| Compound | Symmetry | System | Method | Result |
|---|---|---|---|---|
| AlAsO3 | R-3 | holes | HSE06 + spin-orbit coupling | maximum power factor per unit relaxation time (PF/τ) at room temperature 4.0 ×10¹⁰ W/(m K² s); maximum power factor per unit relaxation time (PF/τ) at 600 K 10 ×10¹⁰ W/(m K² s); maximum power factor per unit relaxation time (PF/τ) at 900 K 17 ×10¹⁰ W/(m K² s) |
| LiMn(CO3)2 | P-1 | at 300 K | r2SCAN+U | a-axis κph within one 100 nm crystallite 6.5 W m⁻¹ K⁻¹; κL ∥ b (within one 100 nm grain) 4.5 W m⁻¹ K⁻¹; c-axis lattice thermal conductivity of a single 100 nm grain 3.4 W m⁻¹ K⁻¹ |
| MnZrSnO6 | P42nm | - | r2SCAN+U and HSE06 | highest polar longitudinal optical phonon frequency 765 cm-1 |
| BaSnTeO6 | P-31c | electrons | r2SCAN + spin-orbit coupling | maximum power factor per unit relaxation time (PF/τ) at room temperature 2.7 ×10¹⁰ W/(m K² s); maximum power factor per unit relaxation time (PF/τ) at 600 K 8.1 ×10¹⁰ W/(m K² s); maximum power factor per unit relaxation time (PF/τ) at 900 K 14 ×10¹⁰ W/(m K² s) |